Simulation summary

| Formula | System | Functional | Remark | (φn^top − φn^bottom)/e at zero displacement field [V] |
|---|---|---|---|---|
| a shorted capacitor of polar (Pca21) Hf0.5Zr0.5O2 (001) between Mo(110) electrodes | 8 cation planes thick, ordered alloy, bcc Mo strained to fit the film, single domain, polarization counted from cubic fluorite, with Ge in place of all the outermost cations at its top interface | PBEsol on r²SCAN+rVV10 geometries | not checked against measurements; an interface reacted; such voltages were far off in lab checks, mostly with the wrong sign | 0.47 |
| ferroelectric Pca2_1 HfO2(111) film sandwiched between Ru(0001) electrodes under short-circuit conditions | 6 cation planes thick, hcp Ru strained to fit the film, abrupt single-domain model, polarization counted from cubic fluorite, with 1/2 O removed for each outermost cation at its top interface | TASK on r²SCAN+rVV10 geometries | not checked against measurements; such voltages were far off in lab checks, mostly with the wrong sign | -0.29 |
| a shorted capacitor of polar (Pca21) Hf0.5Zr0.5O2 (001) between N-ended TiN(111) electrodes | 8 cation planes thick, ordered alloy, rock-salt TiN strained to fit the film, abrupt single-domain model, polarization counted from cubic fluorite, with 1 O added for each outermost cation at its top interface | RPBE on r²SCAN+rVV10 geometries | not checked against measurements; an electrode reconstructed; sensitive to spin; such voltages were far off in lab checks, mostly with the wrong sign | -0.18 |
| ferroelectric Pca2_1 Hf0.5Zr0.5O2(001) film sandwiched between W(110) electrodes under short-circuit conditions | 8 cation planes thick, ordered alloy, bcc W strained to fit the film, abrupt single-domain model, polarization counted from cubic fluorite, with W in place of all the outermost cations and 1 O added for each outermost cation at its top interface | PBEsol on r²SCAN+rVV10 geometries | not checked against measurements; such voltages were far off in lab checks, mostly with the wrong sign | 0.23 |